DFT results

r2SCAN+rVV10 gives IrNbSe4 (space group Cm) a number of electrons in occupied 5d states per Ir atom of 7.6, a barycentre of the filled part of the Ir 5d band referenced to the valence band edge Ev of -3.32 eV, a number of electrons in occupied 4d states per Nb atom of 4.0, a number of electrons in occupied 4p states per Se atom of 4.3 and a barycentre of the filled part of the Se 4p band referenced to the valence band edge Ev of -3.25 eV. r²SCAN predicts that Ta4InAlC2 (space group P-6m2) has a number of electrons in occupied 3p states per Al atom of 2.2, a mean energy of the filled aluminum 3p states measured from the Fermi level of -3.52 eV, a number of electrons in occupied 2p states per C atom of 3.2 and a mean energy of the filled carbon 2p states measured from the Fermi level of -5.38 eV. r²SCAN gives YRu2Ga2 (space group I4/mmm) a number of electrons in occupied 4d states per Y atom of 1.9, a mean energy of the filled yttrium 4d states measured from the Fermi level of -2.48 eV, a number of electrons in occupied 4d states per Ru atom of 7.4, a mean energy of the filled ruthenium 4d states measured from the Fermi level of -2.26 eV, a number of electrons in occupied 4s states per Ga atom of 1.1 and a mean energy of the filled gallium 4s states measured from the Fermi level of -7.04 eV. r²SCAN predicts that AgS2O6F2 (space group P21/c) has a number of electrons in occupied 2p states per F atom of 5.4 and a barycentre of the filled part of the F 2p band referenced to the valence band edge Ev of -5.40 eV. r²SCAN gives AuPt9Sc2 (space group P4/mmm) a number of electrons in occupied 3d states per Sc atom of 1.9, a mean energy of the filled scandium 3d states measured from the Fermi level of -3.14 eV, a number of electrons in occupied 5d states per Pt atom of 9.0, a mean energy of the filled platinum 5d states measured from the Fermi level of -3.28 eV, a number of electrons in occupied 5d states per Au atom of 9.7 and a mean energy of the filled gold 5d states measured from the Fermi level of -4.24 eV. r²SCAN gives Ga5Y4Ge2 (space group P2/m) a number of electrons in occupied 4d states per Y atom of 2.1, a mean energy of the filled yttrium 4d states measured from the Fermi level of -2.07 eV, a number of electrons in occupied 4s states per Ga atom of 1.1, a mean energy of the filled gallium 4s states measured from the Fermi level of -6.21 eV, a number of electrons in occupied 4p states per Ga atom of 2.2 and a mean energy of the filled gallium 4p states measured from the Fermi level of -2.63 eV. r²SCAN predicts that Nb2Fe3Pt (space group P63/mmc) has a number of electrons in occupied 4d states per Nb atom of 4.4, a mean energy of the filled niobium 4d states measured from the Fermi level of -2.28 eV, a number of electrons in occupied 3d states per Fe atom of 6.7, a mean energy of the filled iron 3d states measured from the Fermi level of -2.91 eV, a number of electrons in occupied 5d states per Pt atom of 8.8 and a mean energy of the filled platinum 5d states measured from the Fermi level of -4.65 eV. r²SCAN gives Cu4Te3S (space group Pmn21) a number of electrons in occupied 3p states per S atom of 4.9 and a mean energy of the filled sulfur 3p states measured from the Fermi level of -3.75 eV. r²SCAN predicts that GaCuY (space group Pnma) has a number of electrons in occupied 4p states per Ga atom of 2.7 and a mean energy of the filled gallium 4p states measured from the Fermi level of -2.08 eV. r2SCAN+rVV10 predicts that CsRb2IrBr6 (space group Pmmn) has a number of electrons in occupied 5p states per Cs atom of 6.0, a barycentre of the filled part of the Cs 5p band referenced to the valence band edge Ev of -8.16 eV, a number of electrons in occupied 4p states per Rb atom of 6.0, a barycentre of the filled part of the Rb 4p band referenced to the valence band edge Ev of -10.31 eV, a number of electrons in occupied 5d states per Ir atom of 7.6 and a barycentre of the filled part of the Ir 5d band referenced to the valence band edge Ev of -1.97 eV. r²SCAN predicts that BeHfSi (space group P63/mmc) has a number of electrons in occupied 5d states per Hf atom of 3.2, a mean energy of the filled hafnium 5d states measured from the Fermi level of -2.92 eV, a number of electrons in occupied 3p states per Si atom of 2.8 and a mean energy of the filled silicon 3p states measured from the Fermi level of -4.07 eV. r²SCAN gives Au6Y2Ca (space group P6/mmm) a number of electrons in occupied 4d states per Y atom of 2.1, a mean energy of the filled yttrium 4d states measured from the Fermi level of -2.79 eV, a number of electrons in occupied 5d states per Au atom of 9.7 and a mean energy of the filled gold 5d states measured from the Fermi level of -4.65 eV.